optB88-vdW//rev-vdW-DF2 gives Si3H8 adsorbate on Co/Si-terminated CoSi(100) with a preadsorbed Me-amd density of 3.2 nm⁻² (1.56 nm² cell, Me-amd: N,N'-dimethylacetamidinate) (remark: the same calculation in rev-vdW-DF2 missed its lab check on clean surfaces; it may split as it lands; an adsorbate has partly split; an adsorbed state may be short-lived; the layer has a lower arrangement that the search missed; the clean surface's cell may differ in width) a change in adsorption energy from the clean surface (positive if weaker) of 2.28 eV. DFT-r2SCAN predicts that an O atom (bonded to 3 Ga; to 4 Ga without the defect; 3.05 Å from the defect) at an O vacancy (charge +2; the missing O was bonded to 3 Ga; nearest metals Ga at 1.6 Å, Ga at 2.2 Å, Ga at 2.6 Å, Ga at 3.3 Å and Ga at 3.4 Å) in a-GaZnO (Ga:Zn = 5:1) (remark: such values missed their lab check; a learned potential made the glass; includes a lasting rearrangement of the glass; the sign means little, as η is near 1) has a quadrupole coupling C_Q of ¹⁷O of -4.37 MHz and a field-gradient asymmetry η of 0.97. r2SCAN on r2SCAN+rVV10 geometries predicts that an F atom (bonded to C; one of 6 alike) of intact adsorbed hexafluoroacetylacetone (enol) on bare Cu2O(111) (coverage 0.81 per nm²) (remark: another termination may be more stable; the surface is metastable, as it has a lower form; includes a rearrangement of the slab; at best metastable, as a reacted form is lower) has a Bader charge of F (ground state) of -0.69 e and a range of the initial-state F 1s shifts over the like atoms (highest less lowest) of 0.41 eV. DFT-r2SCAN predicts that CoAl (Pm-3m) (in uniaxial strain normal to (111), lateral lattice held) (remark: run without spin, though a magnetic state lies lower at the highest stress) has a volume change (at 36% tensile strain) of 36.0 %. r2SCAN+rVV10 predicts that erbium-doped ZrO2 in the polar Pca2_1 phase, Er on 6.25% of cation sites with compensating V_O on 1.56% of O sites (clamped to the polar phase's (001) plane at 0% biaxial strain, in its own lowest orientation, one quasi-random Zr30Er2O63 cell) has an effective coordination number of Er of 6.4, a mean bond length of Er of 2.251 Å, an effective coordination number of Zr of 6.6, a mean bond length of Zr of 2.144 Å, an effective coordination number of O of 3.4 and a mean bond length of O of 2.147 Å. transition-state theory on r2SCAN+rVV10 predicts that the reaction W-O + HCl → W-Cl + H-O of one molecule with one W-O bond in amorphous WO3 (at one 1.69 Å bond picked as typical, with the attacked W bonded to 5 O, and the leaving O to 1 W) (remark: not checked against measurements; a learned potential made the glass; its cells are open ones, with large voids; may be several orders of magnitude too high; the search is unsure in glasses with a metal; the attacked bond doesn't fully break; no tunnelling or back reaction) has a log10 of the rate constant in s⁻¹ (once the molecule is beside the bond, 25 °C) of 4.9 and a log10 of the rate per bond in s⁻¹ (in equilibrium with the gas at 1 bar, 25 °C) of -3.4. r2SCAN+rVV10 predicts that the band of the symmetric N-H stretch of hydrogen-bonded NH2 bonded to Hf and Si (one mode per cell) at the reacting site after the step N-H* + HfCl4 → N-HfCl3* + HCl on (0001) face of beta-Si3N4 carrying 6.0 NH2 sites and 6.0 NH sites per nm² (1.5 nm² cell) (remark: the product may have lower forms) has a mean length of the stretching bonds of 1.021 Å, a Cartesian force constant between the bond's two atoms (along the bond) of 38.2 eV/Å² and a hydrogen-bond length from H to Cl of 2.29 Å. HSE06-D3(BJ)//r2SCAN+rVV10 with a CCSD(T) cluster correction predicts that the etch step (*C)2(*CH)CH + HF(g) → (*C)2CHF + *CH2 (HF breaking the C-C dimer bond) on diamond(100)-(2×1), with one H on each dimer atom (1.01 nm² cell) (remark: r2SCAN+rVV10 missed its lab check on barriers) has an activation barrier (from the adsorbed state) of 3.28 eV, a transition-state energy (relative to the separated reactants) of 3.16 eV and a reverse barrier of 1.56 eV.